Calculations on rhombohedral Ag1 F2 Tl1 in R$\bar{3}$m, rhombohedral with DD-RSH-CAM with spin-orbit coupling yield a calculated band gap of 3.52 eV.

When Li2 O4 W1 (R-3) is measured, the optical gap is 4.1 eV (direct allowed Tauc fit, UV-Vis Kubelka-Munk Tauc plot). With hybrid DFT (HSE06), we obtain for cubic Li2 O4 W1 in Fd$\bar{3}$m, cubic a calculated band gap of 6.39 eV.

Calculations on triclinic B1 Cu1 Mg12 S14 in P1, triclinic with r2SCANh yield a calculated band gap of 3.03 eV.

With r2SCANh, we obtain for trigonal Ag12 Ir11 S24 Sb1 in P$\bar{3}$m1, trigonal a calculated band gap of 0.24 eV.

With DD-RSH-CAM, we obtain for orthorhombic Ca1 Mg1 O2 in Pmmn, orthorhombic a calculated band gap of 7.54 eV.

Calculations on Wadsley–Roth Nb$_9$O$_{21}$(PO$_4$) in I$\bar{4}$, tetragonal with hybrid DFT (HSE06) yield a calculated band gap of 3.69 eV.

Calculations on cubic Ba1 O6 Sr1 Te1 Zn1 in F$\bar{4}$3m, cubic with hybrid DFT (HSE06) yield a calculated band gap of 2.97 eV.

Calculations on LaAg2Cd8Sn in I41/amd with DFT (r2SCAN) yield a calculated band gap of 0.00 eV.

With r2SCAN+rVV10, we obtain for triclinic As22 Cr1 Mo1 Se24 Te12 in P1, triclinic a calculated band gap of 0.69 eV.

Calculations on monoclinic Bi2 Cd1 S4 in C2/m, monoclinic with DD-r2SCANH with spin-orbit coupling yield a calculated band gap of 1.60 eV.

With hybrid DFT (HSE06), we obtain for monoclinic Br2 Nb1 S2 in C2/m, monoclinic a calculated band gap of 2.42 eV.

Calculations on triclinic Bi4 Rh4 Sb3 Sn1 in P1, triclinic with r2SCAN+rVV10 yield a calculated band gap of 0.00 eV.